Relaxed structures from a DFT study of the reaction Mo(C6H6)(CO)3* → Mo(CO)3* + C6H6* on Mo(110) precovered with 11.4 H per nm²

They can include metastable forms and reference structures, such as a clean host or a free molecule. Learned potentials proposed many of the starting structures, and made any amorphous part.

A slab (H20Mo100), relaxed in rev-vdW-DF2 with the first 50 atoms held:
120
Lattice="13.6343 0 0 -4.5448 12.8545 0 0 0 25" pbc="T T F"
Mo 0 0 6
Mo 2.727 0 6
Mo 5.454 0 6
Mo 8.181 0 6
Mo 10.907 0 6
Mo -0.909 2.571 6
Mo 1.818 2.571 6
Mo 4.545 2.571 6
Mo 7.272 2.571 6
Mo 9.998 2.571 6
Mo -1.818 5.142 6
Mo 0.909 5.142 6
Mo 3.636 5.142 6
Mo 6.363 5.142 6
Mo 9.089 5.142 6
Mo -2.727 7.713 6
Mo 0 7.713 6
Mo 2.727 7.713 6
Mo 5.454 7.713 6
Mo 8.181 7.713 6
Mo -3.636 10.284 6
Mo -0.909 10.284 6
Mo 1.818 10.284 6
Mo 4.545 10.284 6
Mo 7.272 10.284 6
Mo 0.909 1.286 8.226
Mo 3.636 1.286 8.226
Mo 6.363 1.286 8.226
Mo 9.089 1.286 8.226
Mo 11.816 1.286 8.226
Mo 0 3.856 8.226
Mo 2.727 3.856 8.226
Mo 5.454 3.856 8.226
Mo 8.181 3.856 8.226
Mo 10.907 3.856 8.226
Mo -0.909 6.427 8.226
Mo 1.818 6.427 8.226
Mo 4.545 6.427 8.226
Mo 7.272 6.427 8.226
Mo 9.999 6.427 8.226
Mo -1.818 8.998 8.226
Mo 0.909 8.998 8.226
Mo 3.636 8.998 8.226
Mo 6.363 8.998 8.226
Mo 9.089 8.998 8.226
Mo -2.727 11.569 8.226
Mo 0 11.569 8.226
Mo 2.727 11.569 8.226
Mo 5.454 11.569 8.226
Mo 8.181 11.569 8.226
Mo -0.896 2.563 10.449
Mo 7.279 2.565 10.45
Mo -1.811 5.138 10.443
Mo 3.639 5.14 10.45
Mo 9.093 5.138 10.448
Mo -2.721 7.715 10.445
Mo -3.623 10.274 10.442
Mo -0.909 10.278 10.445
Mo 1.824 10.278 10.443
Mo 4.557 10.274 10.449
Mo 0.914 12.853 10.448
Mo 1.826 2.569 10.458
Mo 4.553 2.57 10.452
Mo 10.005 2.568 10.451
Mo 0.912 5.14 10.455
Mo 6.366 5.134 10.452
Mo -0.001 7.714 10.459
Mo 2.73 7.71 10.455
Mo 5.459 7.705 10.458
Mo 8.185 7.704 10.457
Mo 7.285 10.269 10.453
Mo -4.527 12.847 10.453
Mo 3.641 12.849 10.451
Mo 6.374 12.847 10.455
Mo -1.808 12.853 10.457
Mo 11.867 1.249 12.64
Mo 0.958 1.255 12.649
Mo 6.418 1.254 12.648
Mo 2.764 3.829 12.637
Mo 5.496 3.826 12.627
Mo 8.228 3.814 12.648
Mo 10.94 3.83 12.596
Mo 0.016 3.854 12.644
Mo -0.935 6.425 12.626
Mo 1.85 6.404 12.635
Mo 4.583 6.402 12.637
Mo 10.039 6.376 12.602
Mo -1.816 8.997 12.592
Mo 0.902 9.023 12.626
Mo 3.643 8.984 12.644
Mo 6.407 8.962 12.649
Mo 9.146 8.951 12.6
Mo -2.664 11.531 12.6
Mo 0.062 11.548 12.602
Mo 2.763 11.547 12.596
Mo 5.505 11.534 12.64
Mo 8.246 11.523 12.614
Mo 3.69 1.251 12.66
Mo 9.137 1.252 12.654
Mo 7.322 6.388 12.66
H 2.244 0.331 13.727
H 4.975 0.349 13.747
H 10.421 0.344 13.734
H 13.155 0.336 13.728
H 7.696 0.353 13.732
H 1.308 2.926 13.716
H 4.041 2.925 13.731
H 6.767 2.928 13.735
H 9.504 2.91 13.732
H 12.212 2.943 13.721
H 0.36 5.516 13.715
H 3.119 5.507 13.726
H 5.861 5.499 13.731
H 8.601 5.477 13.747
H -0.525 8.084 13.692
H 2.191 8.105 13.715
H 4.949 8.076 13.716
H 7.708 8.058 13.727
H 4.022 10.644 13.721
H 6.795 10.623 13.728
